PBEsol gives La3Sc2Ga3O12 in Ia-3d (temperature: 300) a PBEsol-BTE ratio of four-phonon to total scattering for heat-transporting modes at T = 300 K of 3.7 % and a thermal-conductivity-weighted median phonon mean free path Λ50 at 300 K (Boltzmann transport, PBEsol) of 87.4 nm.